Computed values

- bare W(110) vs. a-HfO2 (6.7 OH/nm²), initial uptake of tetrakis(dimethylamido)hafnium after the inhibitor trimethoxy(phenyl)silane (100 Pa; a layer with a one-molecule gap in each cell wherever it stays), precursor at 10 Pa: transition-state theory on rev-vdW-DF2//r²SCAN+rVV10 (no better than guessing on published processes) (remark: this method missed its lab check on sticking probabilities; first steps on ideal surfaces, not a film's selectivity; one patch of a glass that a learned potential made; the limits are for a further step that takes 1 s or no time; this approach missed its lab check on selectivity; uptake on HfO2 is rough; uptake on W(110) may be too high) lower bound on the base-10 logarithm of the uptake rate on W(110) relative to HfO2 at 150 °C 9.9, upper limit of log10 of the uptake rate on W(110) over that on HfO2 at 150 °C 11.4